- TiCuSn (space group P6₃mc, #186): r2SCAN theoretical density 7.59 g/cm³, energy relative to competing phases 8 meV/atom, energy of cohesion 4.18 eV per atom, total density of states (TDOS) at EF 0.39 per eV per atom
- Ca₂CuO₂Br₂ (space group P4/mnc, #128): r2SCAN+U+rVV10 theoretical density 4.01 g/cm³, energy relative to competing phases 16 meV/atom
- orpiment (As₂S₃): HSE06 calculated minimum direct energy gap 2.70 eV [lab value: As2S3 (phase not stated): smallest direct gap 2.8 eV (single crystal, absorption)]
- (001) Hf₄SbN₄Te surface (space group P2/m, #10): r2SCAN surface energy per unit area 0.84 J m-2
- AgAl₃P₂S₂ (space group Pmc2₁, #26): r2SCAN formation energy -0.81 eV per atom
- C1b MnRhSb: r2SCAN bulk modulus 121 GPa
- Ba4Zr3TiO12 (space group I4mm): DD-RSH-CAM with spin-orbit coupling calculated Eg 5.27 eV
- ScAlTiO₅ (space group Pnma, #62), substitutional Be on the Al site: derived from HSE06, and from the study of a defect (r2SCAN, against HSE06's band edges, with one trapped carrier's self-interaction removed) ΔE between dopant acceptor level EA and nearest band edge 1.98 eV
- Mo₃Zn (space group Pm3̄n, #223): r2SCAN formation energy 0.03 eV per atom
- Nb₃Mo₃Tc (space group Pnma, #62): r2SCAN formation energy -0.21 eV per atom
- (213̄0) PdBi surface (space group P6₃/mmc, #194): r2SCAN+rVV10 surface energy per unit area 0.99 J m-2
- Fe4GaAl3 (space group Pmmm): r2SCAN theoretical density 6.08 g/cm³, energy relative to competing phases -4 meV/atom, energy of cohesion 4.26 eV per atom, total density of states (TDOS) at EF 0.22 per eV per atom